Computed values

According to vdW-DF2, CdZn5Te6 (R3m) has a mean atomic volume of 33.4 Å³ per atom.